{"compound": "S at the Σ5 CSL twist boundary on the (001) plane of fcc Cu", "system": "occupying Cu lattice sites, 1.56 solutes per nm²", "method": "LAK + Landauer transport", "remark": "the same calculation in r2SCAN missed its lab check on pure metals' clean boundaries; the solute changed the boundary's structure; may not be converged", "change in specific resistance relative to the clean grain boundary [fΩ m²]": 0.222, "area-specific resistance [fΩ m²]": 0.378, "mean reflection coefficient for electrons [%]": 29.5, "Landauer conductance per unit area [×10¹⁵ S/m²]": 0.7785}
{"compound": "Hf₀.₅Zr₀.₅O₂:Mg (3.12 cat%) in the monoclinic P21/c phase with compensating V_O on 1.56% of sites", "system": "film constrained in plane to the (111) net of the polar phase, biaxially strained by +3%, own lowest-energy orientation, alloy modeled by one Zr₁₆Hf₁₅MgO₆₃ SQS", "method": "GGA-PBEsol", "remark": "not checked against measurements", "mean strain-clamped static permittivity, electronic plus ionic": 20.6, "ε⊥ at constant strain (long axis ≈55°, twofold axis ≈55° to the film normal, normal within the obtuse monoclinic angle)": 21.0, "direction-averaged optical permittivity": 5.19, "ε_min^S (static, smallest principal value)": 16.8, "median principal value of the static relative permittivity tensor, constant strain": 21.7, "highest principal static relative permittivity at constant strain": 23.3}
{"compound": "gaseous SnO(OH)2⁺", "system": "doublet, cation of: dihydroxooxotin", "method": "ωB97X-D3(BJ)", "zero-point energy EZP [eV]": 0.783, "ω_min (harmonic) [cm⁻¹]": 137, "harmonic wavenumber of the highest-frequency mode [cm⁻¹]": 3803}
{"compound": "amorphous oxide of In and Zn in the atomic ratio 1:3", "system": "O atom (neighbours Zn at 1.91 Å (which has 4 O), Zn at 2.06 Å (5 O), Zn at 2.08 Å (4 O), In at 2.15 Å (5 O)), non-defective cell, melt-quench realization 1, spectrum broadened by 1 eV, photon energies calibrated using the experimental ZnO peak", "method": "r²SCAN with half a core hole", "remark": "such values missed their lab check; a learned potential made the glass", "oxygen K-edge XAS onset (0.25 Mb cross-section threshold) [eV]": 531.11, "spectral centroid Ec of the oxygen K-edge absorption in the range 528 to 548 eV [eV]": 538.75, "O K-edge XAS peak position (1st of 4 peaks) [eV]": 534.1, "photon energy of O K-edge absorption peak 2 of 4 [eV]": 535.6, "oxygen K-edge NEXAFS peak position (3rd peak out of 4) [eV]": 538.0, "energy of the 4th of 4 peaks in the oxygen K-edge X-ray absorption spectrum [eV]": 540.8}
{"compound": "aqueous complex formation ([Cu(H₂O)₆]^2+ + CH₂N₅^- = [Cu(CH₂N₅)(H₂O)₅]^+ + H₂O)", "system": "ligand, in any protonation state: 5-aminotetrazolate", "method": "r²SCAN-D4/SMD//B3LYP-D4 with no outer waters", "remark": "the same calculation in ωB97M-V/SMD missed its lab check; the method's mean absolute error on like measurements is 8.8 log units", "log₁₀ K_bind (25 °C)": 9.9}
{"compound": "amorphous Al2O3 with 7.2 OH per nm²", "system": "reaction O-[C4H12NSi]* + Mo(NtBu)2(NMe2)2 → O-Mo(NtBu)2(NMe2)* + [C4H12NSi]NMe2 (Mo(NtBu)2(NMe2)2 = bis(tert-butylimido)bis(dimethylamido)molybdenum) at a full inhibitor layer of bis(dimethylamino)dimethylsilane (bound by SiMe2(NMe2)2 + H* → SiC4H12N* + C2H7N; 1.8 per nm²), less one molecule per cell,, 1.11 nm² cell, gas at 10 Pa", "method": "transition-state theory on ωB97M-V//r²SCAN+rVV10", "remark": "not checked against measurements; an unconfirmed saddle; crowded by its periodic images; one patch of a glass that a learned potential made; other bonds change too; the slab has a lower form; with estimated vibrations", "log10(net TOF / s⁻¹) at 150 °C, without competing reactions": -9.4, "log10(net TOF / s⁻¹) at 250 °C, without competing reactions": -8.9, "log10(net TOF / s⁻¹) at 350 °C, without competing reactions": -8.7}
{"compound": "non-crystalline In–Ga–Zn oxide with [In]:[Ga]:[Zn] = 10:1:1", "system": "In atom (bonded to 5 O at 2.02 to 2.37 Å), non-defective cell, melt-quench realization 3", "method": "HSE06 on r²SCAN geometries", "remark": "such values missed their lab check, which had only other elements; a learned potential made the glass", "indium-115 quadrupolar coupling C_Q [MHz]": -355}
{"compound": "non-crystalline In–Ga–Zn oxide with [In]:[Ga]:[Zn] = 4:2:3", "system": "In atom (bonded to 5 O at 2.05 to 2.19 Å), non-defective cell, melt-quench realization 6", "method": "r²SCAN with semicore states", "remark": "such values missed their lab check, which had only other elements; a learned potential made the glass", "indium-115 quadrupolar coupling C_Q [MHz]": 261}
{"compound": "low-density amorphous InGaZnO₄ (4.75 g/cm³)", "system": "O atom (bonded to 2 In and 1 Ga; 3.24 Å from the defect) at an O vacancy holding one H (charge -1; as H on metal; the missing O was bonded to 2 In and 1 Zn; nearest metals In at 2.1 Å, In at 2.1 Å, Zn at 2.2 Å, Zn at 2.7 Å and Zn at 3.6 Å)", "method": "r²SCAN", "remark": "not checked against measurements; a learned potential made the glass; metals trap two of the electrons, and in HSE06 such forms are almost never as stable as charge +1; without the cell's charged background, about 0.2 eV higher per unit of positive charge; with the core hole its sign may differ", "O 1s BE shift (initial state only) vs. mean O BE of the defect-free film [eV]": 0.06, "O 1s binding energy shift in the initial-state approximation, relative to the same atom without the defect [eV]": -0.40}
{"compound": "fluorinated wurtzite ZnO(0001) surface with 5.6 bridging F atoms per nm², following uptake of 7.4 HF molecules per nm²", "system": "removal of one surface atom as H2O(g), 1.08 nm² slab cell", "method": "HSE06//r²SCAN+rVV10", "remark": "not checked against measurements; a rebuilt layer, which a real surface needn't reach; an upper bound; the polar slab has an unscreened field", "energy of removal at the most favourable site found, using surface ligands where any are needed [eV]": 0.76}
{"compound": "shorted metal-ferroelectric-metal structure of Pca2_1 Hf₀.₅Zr₀.₅O₂(001) with Ti-terminated TiN(111) as top and bottom electrodes", "system": "8 cation planes across the film, ordered alloy, misfit taken up by straining the rock-salt TiN, abrupt single-domain approximation, P measured from cubic fluorite, 1/2 N inserted per terminal cation at the top interface, downward polarization", "method": "PBEsol with a finer k-mesh on r²SCAN+rVV10 geometries", "remark": "the same calculation in HSE06 missed its lab check; the film became distorted at an interface", "Schottky barrier for electrons ΦBn (P away from the contact) [eV]": 0.98, "electron Schottky barrier height with polarization pointing toward the interface [eV]": 0.40, "hole injection barrier at the electrode from which the polarization points away [eV]": 3.03, "p-type SBH (polarization into the interface) [eV]": 3.61}
{"compound": "rutile TiO₂ with 2 Al_Ti and 1 V_O per 16-f.u. cell", "system": "lowest-energy config. found, (100) film strained to match RuO₂, s.g. P1, ideal rutile axes, monodomain, 0 K, const. strain", "method": "GGA-PBEsol", "remark": "the same calculation in r2SCAN+rVV10 missed its lab check; the rutile cell can't hold a distortion that may lower it; the cell is polar, so this may be a frozen ferroelectric's response; undoped rutile TiO2 comes out much too soft", "smallest eigenvalue of the static dielectric tensor": 54.6, "median eigenvalue of the static permittivity tensor εs": 88.9, "maximum principal static relative permittivity": 105}
{"compound": "1.85 at.% Al-substituted Ge (Fd-3m, impurity density 8.1×10²⁰ cm⁻³)", "system": "ordered neutral dopants, r2SCAN lattice parameters of the pristine host, site symmetry -43m", "method": "r²SCAN", "remark": "not checked against measurements", "average Al nearest-neighbor distance [angstrom]": 2.447, "shift of Al away from its nominal lattice site [angstrom]": 0.00, "average distance from the original host atom to its nearest neighbors before substitution [angstrom]": 2.458}
{"compound": "C transport along the Σ7 symmetric tilt grain boundary of fcc Rh (boundary plane (321), tilt axis [1̄11])", "method": "RPBE", "remark": "the same calculation in r2SCAN missed its lab check", "[1̄11] diffusion activation energy, migration plus any defect formation [eV]": 0.58, "[14̄5] diffusion activation energy, migration plus any defect formation [eV]": 0.80, "change in diffusion activation energy from bulk to boundary (direction of lowest activation energy) [eV]": -0.96, "Qgb,min − Q_bulk + E_seg [eV]": -1.32}
{"compound": "2H-tungsten diselenide", "system": "(V_Se + P_Se) complex, 2H polytype, at the measured lattice, charge 0, C3v symmetry, atom: the defect's P, with 3 W as neighbours", "method": "r²SCAN", "single-atom spring constant k_max along the stiffest direction with all other atoms clamped [eV/Å²]": 15.5, "self-force constant along the middle principal axis with the rest of the lattice frozen [eV/Å²]": 15.2, "smallest eigenvalue of the on-site force-constant matrix with all other atoms held fixed [eV/Å²]": 15.2}
{"compound": "bare TiSi₂ (001) substrate (C54 phase)", "system": "C atom (in C2H6NSn; bonded to 3 H and N, and to Ti of the surface) of reacted Sn(NMe2)4 (split into C2H6NSn (on Si and Ti), 2 × C2H6N (on Ti) and C2H6N (on Si)), at a coverage of 0.64/nm²", "method": "r²SCAN ΔSCF on r²SCAN+rVV10 geometries", "remark": "its lab check passed, but had no case like this; the thin slab distorts; the surface is metastable, as it has a lower form; other products may be lower", "C 1s binding energy (referenced to the Fermi level, calibrated to one measured line) [eV]": 285.80}
{"compound": "non-crystalline In–Ga–Zn oxide with [In]:[Ga]:[Zn] = 1:1:2", "system": "O atom (bonded to 2 Ga and 1 Zn; 3.51 Å from the defect) at interstitial H (charge -1; as H on metal; nearest metals Zn at 1.8 Å, In at 1.9 Å, Zn at 2.9 Å, Ga at 3.0 Å and Zn at 3.2 Å)", "method": "LAK on r²SCAN geometries", "remark": "such values missed their lab check; a learned potential made the glass; usually not the lowest form at this charge", "oxygen-17 quadrupolar coupling C_Q [MHz]": 3.81}
{"compound": "bare Ru(0001)", "system": "reaction Ru(chd)(CO)3 → C9H7O3Ru* + H* (by C-H scission; Ru(chd)(CO)3 = tricarbonyl(1,3-cyclohexadiene)ruthenium) at a full inhibitor layer of acetic acid (bound by AcOH → C2H3O2* + ½ H2; 7.6 per nm²), less one molecule per cell,, 1.57 nm² cell", "method": "r²SCAN+rVV10", "remark": "not checked against measurements; a product has no bond to the surface, and might desorb", "reaction energy from the separated reactants to the adsorbed products [eV]": 0.40}
{"compound": "bare TiN(100)", "system": "Si atom (in C3H9Si; bonded to 3 C, and to N of the surface) of reacted SiMe3Cl (split into C3H9Si (on N and Ti) and Cl (on Ti)), coverage 0.86 per nm²", "method": "PBEsol ΔSCF on r²SCAN+rVV10 geometries", "remark": "not checked against measurements; other products may be lower", "Si 2p3/2 core-electron binding energy shift (ΔCEBE) from Si attached to 3 C and one Cl in an isolated Si(CH3)3Cl molecule after adding the work function of the surface without adsorbate [eV]": -2.54}
{"compound": "(101̄0) surface of AlN with one NH₂ group bonded to each outermost aluminum and one hydrogen atom to each outermost nitrogen", "system": "band of the bend of NH bonded to three Al (12 modes per cell), 0.9 nm² per periodic cell", "method": "rev-vdW-DF2", "remark": "not checked against measurements", "out-of-plane IR intensity per cell [km/mol]": 3.6}
{"compound": "surface step CH₂* + O* → CH* + OH* on the (111) face of molybdenum", "method": "r²SCAN+rVV10//rev-vdW-DF2", "remark": "the same calculation in rev-vdW-DF2 missed its lab check", "transition-state energy relative to the separately adsorbed reactants [eV]": 0.70}
{"compound": "gas-phase reaction Ru(C2Me2)(CO)4 → Ru(CO)4 + butyne", "system": "C2Me2: 2-butyne, butyne: 2-butyne", "method": "ωB97M(2)//PBE0-D3(BJ)", "remark": "this method missed its lab check", "bond dissociation enthalpy at 298 K [kJ mol⁻¹]": 119.2}
{"compound": "rutile modification of TiO₂", "system": "(100) film clamped to the lattice of RuO2, space group Pnn2, the ideal rutile cell's axes, single domain at 0 K and fixed strain", "method": "r²SCAN+rVV10 with PBEsol's Born charges and ε∞", "remark": "this method missed its lab check; the cell is polar, so this may be a frozen ferroelectric's response; undoped rutile TiO2 comes out much too soft", "mean static relative permittivity": 105, "static relative permittivity along the film normal": 124, "static dielectric tensor component εaa": 124, "static permittivity εb": 109, "static dielectric constant along c": 80.3}
{"compound": "β-Si3N4(10-10) with 4.5 NH2 and 4.5 NH per nm²", "system": "reaction NH2* + aniline → NHPh* + NH3 (surface group's replacement), 1.32 nm² cell", "method": "transition-state theory on r²SCAN+rVV10", "remark": "not checked against measurements", "log10(k/s⁻¹) from the adsorbed state at 100 °C": -10.4, "log10(k/s⁻¹) from the adsorbed state at 200 °C": -5.4, "log10(k/s⁻¹) from the adsorbed state at 300 °C": -2.2, "log10(k/s⁻¹) from the adsorbed state at 400 °C": 0.1}
{"compound": "gaseous CoClBr", "system": "name: bromochlorocobalt", "method": "ωB97M-V//ωB97X-D3(BJ)", "Co(3d) character of the attached electron's orbital at the anion's equilibrium geometry [%]": 95, "r_rms of the extra electron's orbital in the relaxed anion [angstrom]": 0.9}
{"compound": "amorphous SiO₂ surface with OH at an areal density of 4.1 nm⁻²", "system": "C atom (bonded to 3 H and In; C-In 2.16 Å) of intact adsorbed InMe3, at a coverage of 0.69/nm²", "method": "r²SCAN ΔSCF on r²SCAN+rVV10 geometries", "remark": "not checked against measurements; one small patch, and a learned potential made the glass; the surface is metastable, as it has a lower form", "C 1s binding energy shift with respect to C bound to 3 H and one In in gaseous trimethylindium [eV]": -0.70, "initial-state part of the C 1s shift (relative to C bonded to 3 H and In in gaseous InMe3) [eV]": -0.08, "final-state (screening) part of the C 1s shift (relative to C bonded to 3 H and In in gaseous InMe3) [eV]": -0.62}
{"compound": "epsilon-cobalt monosilicide", "system": "Y_Co", "method": "r²SCAN", "remark": "not checked against measurements", "relaxation volume [Å3]": 20.7, "formation energy sensitivity to equibiaxial tensile strain in the (001) plane, ∂E_form/∂ε [meV/%]": -393, "strain derivative of the defect formation energy under uniaxial tension along [100] [meV/%]": -142}
{"compound": "an isolated pair of neutral Mg and Os atoms", "system": "lowest electronic state found, classical scattering by the repulsive part of the potential, by centre-of-mass energy", "method": "scalar-relativistic MP2", "remark": "not checked against measurements", "momentum-transfer cross section at 100 eV [Å²]": 3.79}
{"compound": "H-terminated InP(001)-(2×2)", "system": "reaction In(CH3)3(g) + H* → In(CH3)2* + CH4(g) (exchange with a surface group; the molecule's C atom bonds to the surface group's H atom, and the rest of the molecule stays on the surface) at a surface P atom, 1 H/dimer, cell area 1.39 nm²", "method": "transition-state theory on RPBE//r²SCAN+rVV10", "remark": "not checked against measurements", "log10 of the number of barrier crossings per second per free site from the gas at 1 Torr, 400 °C": -7.4, "log10 of the number of barrier crossings per second per free site from the gas at 1 Torr, 550 °C": -6.0, "log10 of the number of barrier crossings per second per free site from the gas at 1 Torr, 700 °C": -5.0}
{"compound": "ferroelectric lithium tantalate", "system": "Y_Ta", "method": "r²SCAN", "Bader charge on Y for defect charge state q = +2 [e]": 2.25, "Bader charge on Y for defect charge state q = -2 [e]": 2.24}
{"compound": "fluorinated (111) surface of cubic bixbyite Y₂O₃, 3.1 F atoms/nm²", "system": "reaction Y(hfac)* + F* + Hhfac(g) → Y(hfac)2* + HF(g) at a top Y atom (originally bonded to 3 O and 3 F), 1.94 nm² slab cell", "method": "HSE06-D3(BJ)//r²SCAN+rVV10", "remark": "not checked against measurements; a state may be metastable", "reaction energy ΔE for taking up the ligand [eV]": -0.22}
{"compound": "gas-phase dissociative ionization e⁻ + CuCl(PMe3) → CuCl + PMe3⁺ + 2 e⁻", "method": "PBE0-D3(BJ)//ωB97X-D3(BJ)", "remark": "not checked against measurements", "thermochemical threshold at 0 K [eV]": 9.92}